We ran r²SCAN+rVV10 on the reaction H* + H* → H2(g) (recombinative desorption) at the two atoms of one dimer (Si-H and Si-H) on Si-terminated Ge(001)-(2×1), clean apart from the reaction site, with Si as the top atomic layer (periodic surface cell, 2.56 nm²) and found that its change in activation barrier due to zero-point energy is -0.11 eV and its change in zero-point energy on reaction to the separated products is -0.16 eV.
We ran r²SCAN+rVV10 on the reaction O-Ta(NMe2)4* + H2O → O-Ta(NMe2)3(OH)* + HNMe2 (co-reactant's ligand exchange; following O-H* + Ta(NMe2)5 → O-Ta(NMe2)4* + HNMe2; the grafted Ta is bonded to one O of the surface) on α-cristobalite SiO2(101) with 4.9 Q3 silanols (single Si-OH) per nm² (periodic surface cell, 1.63 nm²) and found that its ZPE(TS) − ZPE(adsorbed state) is -0.10 eV, its ΔE_ZPE of the TS with respect to the separated reactants is 0.02 eV, its ZPE correction to the adsorption energy of the unreacted adsorbed state is 0.12 eV and its change in the reaction energy on including ZPE, for separated reactants going to separated products is 0.06 eV.
We ran r²SCAN+rVV10 on the reaction Si3H8(g) + H* → SiH3* + Si2H6(g) (exchange with a surface group; the molecule's Si atom gives one of its own H atoms to the leaving group, and takes the surface's) at a surface Si atom on H-terminated Si(001)-(2×1) under −3.0% in-plane strain (periodic surface cell, 2.22 nm²) and found that its ZPE(TS) − ZPE(adsorbed state) is -0.07 eV, its ΔE_ZPE of the TS with respect to the separated reactants is -0.03 eV, its ZPE correction to the adsorption energy of the unreacted adsorbed state is 0.04 eV and its change in the reaction energy on including ZPE, for separated reactants going to separated products is 0.00 eV.